DFT results

We ran DFT-r2SCAN on hexagonal Sn6SiO8 (P63mc) and found that its formation energy from the elements is -1.7 eV/atom.

We ran r2SCAN+rVV10 on SbAs (R3m) and found that its formation energy from the elements is 0.0 eV/atom.

When monoclinic BaBiO3 (C2/m) is calculated with DFT-r2SCAN, the formation energy from the elements is -2.0 eV/atom.

When a configurationally random alloy of LaLuxRh1−xO3 (x = 0.5) (Pnma) is calculated with DFT-r2SCAN, the formation energy from the elements is -3.1 eV/atom.

When Ta5MnRu4 (P4/mmm) is calculated with DFT-r2SCAN, the formation energy from the elements is -0.3 eV/atom.

We ran r2SCAN+rVV10 on tetragonal SrFeC (P4/nmm) and found that its formation energy from the elements is 0.1 eV/atom.

We ran DFT-r2SCAN on Y4RuCu3 (P4/mmm) and found that its formation energy from the elements is -0.3 eV/atom.

We ran r2SCAN+rVV10 on monoclinic C10Cl8 (P21/c) and found that its formation energy from the elements is -0.1 eV/atom.

When monoclinic Ni2FeSe6 (C2/m) is calculated with r2SCAN+rVV10, the formation energy from the elements is -0.3 eV/atom.

We ran r2SCAN+rVV10 on a configurationally random alloy of GexFe1−xSe2 (x = 0.875) (I-42d) and found that its formation energy from the elements is -0.3 eV/atom.

When monoclinic LuNiO3 is calculated with r2SCAN+U, the formation energy from the elements is -2.5 eV/atom.

When a configurationally random alloy of BaxCa1−xWO4 (x = 0.5) (C2/c) is calculated with DFT-r2SCAN, the formation energy from the elements is -2.9 eV/atom.

We ran r2SCAN+U on a configurationally random alloy of GdVxTi1−xO3 (x = 0.125) (Pnma) and found that its formation energy from the elements is -3.5 eV/atom.

We ran DFT-r2SCAN on a configurationally random alloy of NixRu1−xAl (x = 0.5) (Pm-3m) and found that its formation energy from the elements is -0.7 eV/atom.

When α-PbO (P4/nmm) is calculated with r2SCAN+rVV10, the formation energy from the elements is -1.3 eV/atom. As measured, PbO (P4/nmm) has a formation enthalpy of -219.2 kJ/mol (litharge, tetragonal, B10 type, 298 K).

We ran DFT-r2SCAN on Rh4Si5 (P21/m) and found that its formation energy from the elements is -0.8 eV/atom.

When a configurationally random alloy of PbxIr1−xO2 (x = 0.75) (P42/mnm) is calculated with DFT-r2SCAN, the formation energy from the elements is -0.9 eV/atom.

When a configurationally random alloy of (LuxSc1−x)2Si2O7 (x = 0.25) (C2/m) is calculated with DFT-r2SCAN, the formation energy from the elements is -3.4 eV/atom.

When a configurationally random alloy of YCrxP1−xO4 (x = 0.25) (I41/amd) is calculated with r2SCAN+U, the formation energy from the elements is -3.2 eV/atom.

We ran r2SCAN+U on a configurationally random alloy of SrMoxFe1−xO3 (x = 0.5) (Pm-3m) and found that its formation energy from the elements is -2.5 eV/atom.

When orthorhombic PdSe2 is calculated with r2SCAN+rVV10, the formation energy from the elements is -0.3 eV/atom.

We ran DFT-r2SCAN on a configurationally random alloy of BaxSr1−xO (x = 0.246) (Fm-3m) and found that its formation energy from the elements is -2.9 eV/atom.

We ran DFT-r2SCAN on a configurationally random alloy of Cu1−xRhx (x = 0.508) (Fm-3m) and found that its formation energy from the elements is 0.1 eV/atom.

When rhombohedral LaHBrF (R-3m) is calculated with r2SCAN+rVV10, the formation energy from the elements is -2.5 eV/atom.